{"formula": "orthorhombic RuCo₄NiCu₂", "sg": "Immm", "xc": "r2SCAN", "mean atomic volume [A^3/atom]": 11.5}
{"formula": "ullmannite-type IrSbS", "case": "(001) face, slab thickness = 6.0 Å", "xc": "HSE06", "theoretical lowest direct band-gap energy E_dir [eV]": 1.004}
{"formula": "orthorhombic V₃SiC", "sg": "Pnma", "xc": "LDA", "electronic density of states near the Fermi level (within about 0.4 eV) [states/eV per atom]": 0.634}
{"formula": "cubic Zr₃Al₂O", "sg": "P4₁32", "case": "(001) face, slab thickness = 5.5 Å", "xc": "PBEsol", "VBM depth below vacuum [eV]": 3.49}